Calculated properties

| compound | symmetry | case | functional | remark | result |
|---|---|---|---|---|---|
| La4AsTe3 | Cmmm | - | r2SCAN+SOC | - | DOS within ~0.4 eV of E_F 0.533 states/eV per atom |
| Sn6Ni4Y | I-42m | (001) surface plane, 13.9 Å film | HSE06 | - | theoretical bandgap 0.00 eV |
| Al2GaB2P2N3 | Cm | - | r²SCAN | - | V/N 11.5 A^3/atom |
| InGa3Al2P6 | C2 | (100) surface, 11.7 Å film | MACE-MPA-0 (machine-learned potential) | - | surface energy 0.73 J/m2 |
| ferberite (WFeO4) | P2/c | (001) surface plane, 7.4 Å film | HSE06 | - | maximum site-projected spin moment 3.550 Bohr magnetons |
| ordered IrSbTe0.25S0.75 | R3 | - | PBEsol | - | V/N 19.2 A^3/atom |
| Al4MgSr | P-3m1 | point defect Cd_Mg, 1 in 9 | r²SCAN | doubtful | energy of substitution 0.47 eV |
| delafossite AlCuO2 | R-3m | (11-20) surface plane, 10.0 Å film | PET-OMat-S (machine-learned potential) | - | surface energy 1.31 J/m2 |